Simulation summary

Q: What does DFT-HSE06 give for Mg$_{Al}$ in θ-Al$_2$O$_3$ (ground-state configuration in each charge state) (remark: the supercell may bias an open shell's anisotropy; not checked against measurements)?
A: The lowest principal elastic dipole moment at charge 0 (positive sign: defect expands the lattice) is 5.0 eV, the second-largest principal component of the elastic dipole tensor for charge state 0 (positive if the defect expands the lattice) is 9.1 eV and the largest eigenvalue of the defect force-dipole tensor at charge 0 (positive when the defect expands the lattice) is 9.4 eV.

Q: What does DFT-HSE06 give for the Cl$_{O}$-F$_{O}$ complex in m-ZrO$_2$ (ground-state configuration in each charge state) (remark: the supercell may bias an open shell's anisotropy; not checked against measurements)?
A: The lowest eigenvalue of the elastic dipole tensor in charge state +1, with the Fermi level at the VBM (positive for lattice expansion) is 4.1 eV, the P$_2$ (principal elastic dipole components ordered P$_1$ ≤ P$_2$ ≤ P$_3$, positive = expansive), q = +1, E$_F$ = E$_{VBM}$ is 7.5 eV and the P$_{max}$(q = +1, E$_F$ = E$_{VBM}$), largest eigenvalue of the elastic dipole tensor (positive = expansion) is 18.2 eV.

Q: What does DFT-r2SCAN give for Cu$_{i}$ in B4 ZnO (at the energy minimum of the migration path) (remark: a rival form or path lies close; not checked against measurements)?
A: The lowest eigenvalue of the elastic dipole tensor in charge state +1, with the Fermi level at the VBM (positive for lattice expansion) is 13.4 eV, the P$_2$ (principal elastic dipole components ordered P$_1$ ≤ P$_2$ ≤ P$_3$, positive = expansive), q = +1, E$_F$ = E$_{VBM}$ is 14.3 eV and the P$_{max}$(q = +1, E$_F$ = E$_{VBM}$), largest eigenvalue of the elastic dipole tensor (positive = expansion) is 17.8 eV.

Task: estimate the DD-r2SCAN result for the B$_{C}$-P$_{Si}$ complex in 4H-SiC (ground-state configuration in each charge state) (remark: not checked against measurements).
Answer: lowest principal elastic dipole moment at charge 0 (positive sign: defect expands the lattice) 3.4 eV, second-largest principal component of the elastic dipole tensor for charge state 0 (positive if the defect expands the lattice) 3.4 eV and largest eigenvalue of the defect force-dipole tensor at charge 0 (positive when the defect expands the lattice) 3.8 eV

Task: estimate the DFT-HSE06 result for Sc$_{In}$ in bixbyite In$_2$O$_3$ (ground-state configuration in each charge state) (remark: the supercell may bias an open shell's anisotropy; not checked against measurements).
Answer: lowest eigenvalue of the elastic dipole tensor in charge state +1, with the Fermi level at the VBM (positive for lattice expansion) -2.6 eV, P$_2$ (principal elastic dipole components ordered P$_1$ ≤ P$_2$ ≤ P$_3$, positive = expansive), q = +1, E$_F$ = E$_{VBM}$ -0.3 eV and P$_{max}$(q = +1, E$_F$ = E$_{VBM}$), largest eigenvalue of the elastic dipole tensor (positive = expansion) 1.1 eV

Task: estimate the DFT-r2SCAN result for the V$_{Si}$-Cl$_{i}$ complex in diamond cubic Si (ground-state configuration in each charge state) (remark: the spin is unsure).
Answer: lowest principal elastic dipole moment at charge 0 (positive sign: defect expands the lattice) 5.4 eV, second-largest principal component of the elastic dipole tensor for charge state 0 (positive if the defect expands the lattice) 6.0 eV and largest eigenvalue of the defect force-dipole tensor at charge 0 (positive when the defect expands the lattice) 10.0 eV

Task: estimate the DFT-HSE06 result for the N$_{Ge}$-O$_{i}$ complex in diamond-cubic Ge (ground-state configuration in each charge state).
Answer: lowest principal elastic dipole moment at charge 0 (positive sign: defect expands the lattice) -11.5 eV, second-largest principal component of the elastic dipole tensor for charge state 0 (positive if the defect expands the lattice) -3.4 eV and largest eigenvalue of the defect force-dipole tensor at charge 0 (positive when the defect expands the lattice) 7.1 eV

Q: What does DFT-r2SCAN give for a vacancy of Ge in α-quartz GeO2 [P3121] (in its lowest form at each charge) (remark: depends on the cell's size; not checked against measurements)?
A: The lowest eigenvalue of the elastic dipole tensor in charge state -2, with the Fermi level at the VBM (positive for lattice expansion) is -20.7 eV, the P$_2$ (principal elastic dipole components ordered P$_1$ ≤ P$_2$ ≤ P$_3$, positive = expansive), q = -2, E$_F$ = E$_{VBM}$ is -3.0 eV and the P$_{max}$(q = -2, E$_F$ = E$_{VBM}$), largest eigenvalue of the elastic dipole tensor (positive = expansion) is 0.9 eV.

Task: estimate the DFT-r2SCAN result for Zn$_{Ni}$ in B31 NiSi (remark: not checked against measurements).
Answer: P$_{min}$, lowest principal value of the elastic dipole tensor P$_{ij}$ (P > 0 for expansion) 4.4 eV, intermediate eigenvalue of the elastic dipole tensor (positive for lattice expansion) 7.3 eV and highest principal component of the elastic dipole tensor, P$_{max}$ (positive for expansion of the host) 8.6 eV

Q: What does DFT-r2SCAN give for B$_{Al}$ in wurtzite AlN (ground-state configuration in each charge state) (remark: not checked against measurements)?
A: The lowest principal elastic dipole moment at charge 0 (positive sign: defect expands the lattice) is -13.6 eV, the second-largest principal component of the elastic dipole tensor for charge state 0 (positive if the defect expands the lattice) is -13.6 eV and the largest eigenvalue of the defect force-dipole tensor at charge 0 (positive when the defect expands the lattice) is -12.3 eV.

Task: estimate the DD-r2SCAN result for Zr$_{Y}$ in cubic Y$_2$O$_3$ [Ia$\bar{3}$] (ground-state configuration in each charge state) (remark: the supercell may bias an open shell's anisotropy; not checked against measurements).
Answer: lowest principal elastic dipole moment at charge 0 (positive sign: defect expands the lattice) -7.0 eV, second-largest principal component of the elastic dipole tensor for charge state 0 (positive if the defect expands the lattice) -3.4 eV and largest eigenvalue of the defect force-dipole tensor at charge 0 (positive when the defect expands the lattice) -3.4 eV

Task: estimate the DFT-HSE06 result for Pt$_{Ga}$ in monoclinic ZnGaInO$_4$ [P2/m] (no cation disorder, lowest-energy defect geometry at each charge) (remark: the supercell may bias an open shell's anisotropy; not checked against measurements).
Answer: lowest principal elastic dipole moment at charge 0 (positive sign: defect expands the lattice) 2.8 eV, second-largest principal component of the elastic dipole tensor for charge state 0 (positive if the defect expands the lattice) 5.5 eV and largest eigenvalue of the defect force-dipole tensor at charge 0 (positive when the defect expands the lattice) 13.1 eV